First-principles data

We ran LAK on r²SCAN geometries on InAlP2:Mg (P-4m2, 12.5% of In sites, [Mg] = 1.4×10²¹ cm⁻³) (ordered alloy, periodically repeated neutral dopants, lattice constants fixed at the undoped r2SCAN values, no SOC) (remark: not checked against measurements) and found that its Γ→Z conduction valley energy at fraction 0.21 relative to the conduction band edge (undoped host) is 0.137 eV, its doping-induced change in the energy of the electron valley at 0.21 along the Γ→Z line above the conduction band edge is -0.031 eV, its ER − Ec in the undoped host is 0.324 eV and its doped-minus-undoped energy of the conduction valley at R relative to the conduction band edge is 0.024 eV.
When InAlP2:Sn (P-4m2, 12.5% of Al sites, [Sn] = 1.4×10²¹ cm⁻³) (ordered alloy, periodically repeated neutral dopants, lattice constants fixed at the undoped r2SCAN values, no SOC) is calculated with LAK on r²SCAN geometries (remark: not checked against measurements), the Γ→Z conduction valley energy at fraction 0.21 relative to the conduction band edge (undoped host) is 0.137 eV, the doping-induced change in the energy of the electron valley at 0.21 along the Γ→Z line above the conduction band edge is -0.069 eV, the ER − Ec in the undoped host is 0.324 eV and the doped-minus-undoped energy of the conduction valley at R relative to the conduction band edge is 0.043 eV.